| Formula | System | Functional | Remark | Result |
|---|---|---|---|---|
| cubic diamond (C) | carbon–carbon defect pair (Cᵢ–Cᵢ), charge +1, C2h symmetry, local vibrational mode: the 2nd highest of 5 found about its light atoms, shared by the defect's C and C | PBEsol at r2SCAN's lattice | the defect has a further local mode, which wasn't calculated | vibrational frequency in the harmonic approximation 1931 1/cm |
| silicon (001) (clean, 2x1 reconstruction) | band of the Si-H stretch of SiH bonded to three Si (one mode per cell) at the reacting site after the step H2O(g) → OH* + H* (at the two atoms of one dimer (bare Si and bare Si)), slab model with a cell area of 2.4 nm² | r2SCAN+rVV10 | the product may have lower forms | vibrational frequency in the harmonic approximation 2161 1/cm; 0→1 transition wavenumber (Morse oscillator estimate) 2080 1/cm; harmonic vibrational frequency upon H-to-D isotopic substitution 1555 1/cm |
| hydroxylated monoclinic HfO2(-111), with 2.3 terminal OH and 2.3 bridging OH per nm² | gain peak (mostly the antisymmetric deformation of CH3 bonded to N; the higher in wavenumber of 2 such) in the infrared difference spectrum (after less before, reacting groups only, field normal to the surface, 20 cm-1 line width) of the step O-H* + SiMe2(NMe2)2 → O-SiMe2(NMe2)* + HNMe2, 1.3 nm² cell | r2SCAN+rVV10 | such values missed their lab check in r2SCAN+rVV10; the product may have lower forms | vibrational frequency in the harmonic approximation 1503 1/cm |
| monoclinic ZrO₂ | carbon–magnesium defect pair (C_O–Mg_Zr), charge +4, at a 3-fold site of O, C1 symmetry, local vibrational mode: the 3rd highest of 3, mostly of atoms other than the defect's C | RPBE at r2SCAN's lattice | its lab check passed, but had no case like this | vibrational frequency in the harmonic approximation 1058 1/cm |